compound & space group & theory & remark & magnetic moment [Bohr magnetons per atom] \\
\hline
rock-salt ZrC & - & r2SCAN+rVV10 & - & 0.00 \\
Bi2PoO4Cl2 & I4/mmm & r2SCAN+rVV10 & - & 0.00 \\
tetragonal AlCuPo$_{2}$ & I-42d & r2SCAN+rVV10 & - & 0.00 \\
trigonal TmCuS$_{2}$ (thulium copper sulfide) & P3m1 & r²SCAN & 4f moments left out & 0.00 \\
rhombohedral LaInS$_{2}$ (lanthanum indium sulfide) & R-3m & r2SCAN+rVV10 & - & 0.00 \\
trigonal Mn$_{3}$Ni$_{4}$Sb$_{3}$ (manganese nickel antimonide) & P3m1 & r²SCAN & - & 1.26 \\
hexagonal ScPd$_{3}$ intermetallic & P6$_{3}$/mmc & r²SCAN & - & 0.00 \\
tetragonal In$_{2}$ZnTe$_{2}$O$_{10}$ & P4$_{2}$/mnm & r²SCAN & - & 0.00 \\
hexagonal Pt$_{2}$B (platinum boride) & P6$_{3}$/mmc & r²SCAN & - & 0.00 \\
Rb2SnO2 & P21/c & r2SCAN+rVV10 & - & 0.00 \\
monoclinic CdP$_{2}$H$_{6}$Br$_{2}$ & C2/m & r2SCAN+rVV10 & - & 0.00 \\
A15 AlNb$_{3}$ & Pm-3n & GGA-PBE & - & 0.00 \\
BaHo3Ir3 & P4/nmm & r²SCAN & 4f moments left out; the magnetic order is undecided & 0.03 \\
rhombohedral BeB$_{2}$O$_{4}$ & R-3 & r²SCAN & - & 0.00 \\
tetragonal CaZnN (calcium zinc nitride) & P4/nmm & r2SCAN+rVV10 & - & 0.00 \\
tetragonal ZnGa$_{2}$Sn$_{2}$S$_{8}$ (zinc gallium tin sulfide) & P-4 & r2SCAN+rVV10 & - & 0.00 \\
orthorhombic SrBrCl & Pnma & r2SCAN+rVV10 & - & 0.00 \\
tetragonal Ru$_{4}$Ga$_{2}$Al$_{2}$Si (ruthenium gallium aluminum silicide) & I4/mmm & r²SCAN & - & 0.00 \\
trigonal CsAc$_{2}$Te$_{3}$ (cesium actinium telluride) & P-3m1 & r²SCAN & - & 0.00 \\
δ-PbRbI$_{3}$ & - & r2SCAN+rVV10 & - & 0.00 \\
fluorite-type ScH2 & Fm-3m & r²SCAN & - & 0.00 \\
trigonal Li$_{2}$PdF$_{6}$ (lithium palladium fluoride) & P-31m & r²SCAN & - & 0.00 \\
tetragonal Zr$_{4}$P$_{5}$Se$_{3}$ & P4mm & r2SCAN+rVV10 & - & 0.00 \\
orthorhombic ZrTe$_{5}$ (zirconium telluride) & Cmcm & r2SCAN+rVV10 & - & 0.00 \\